formula; space group; system; theory; remark; result
Cu2GaSi; P4/mmm; on the lattice of Ni2GaSi; LDA; doubtful; mean Fermi velocity 8.793 10⁵ m/s
PdAg4Sn; C2/m; -; r²SCAN+rVV10; -; density of states within about 0.2 eV of the Fermi level 0.298 states/eV per atom
TiIr2Au; P4/mmm; -; SCAN+rVV10; -; volume 14.4 Å³ per atom
Ba2PbSnO6; C2/m; -; GGA-PBEsol; -; energy of formation -2.04 eV per atom
Au3O2; R-3m; -; HSE; -; volume 16.9 Å³ per atom
Mg2ZrO4; C2/m; -; HSE; -; computed band gap 5.61 eV
BaMgO2; P4/nmm; -; DD-PBE0; -; computed band gap 5.13 eV
WZ AlAs; -; at 4 GPa; r²SCAN; -; change in volume -4.633 %
CaMgVI6; P312; +1% biaxial strain in the (0001) plane; r²SCAN+D3(BJ); -; lowest optical phonon at the zone centre (negative if imaginary) 45.86 cm⁻¹
HfSn3Zr4N2; Fmmm; -; rev-vdW-DF2; doubtful: it includes the strain energy of another functional's geometry; energy of formation -0.48 eV per atom
TiGeO4; Cmmm; +1.5% uniaxial strain along [001]; rigid-ion Morse (force field); -; volume 10.0 Å³ per atom
MgZn2O3; Immm; -; r²SCAN; -; volume 9.6 Å³ per atom